Simulation summary

With RPBE + dilute-defect thermodynamics, we obtain for Al3Hf (space group I4/mmm, No. 139) (D0_22 structure, 0.2 at.% excess Hf) (remark: the same calculation in r2SCAN missed its lab check on diffusion in compounds; a lower path may exist) an effective activation energy for divacancy-mediated diffusion along the c axis at 300 °C (formation + migration) of 6.08 eV and a c-axis effective activation energy for diffusion mediated by Hf interstitials at 300 °C, E_f + Em of 3.66 eV.